Simulation summary

a (10-10)-oriented K2AlF6 surface [P-3m1] (film 9.7 angstroms in thickness) was studied in r2SCAN+D3(BJ)-ATM, where its work function equals 7.74 eV. Within DFT-PBEsol, MgPtIn [F-43m] is found to have a bulk modulus of 92 GPa.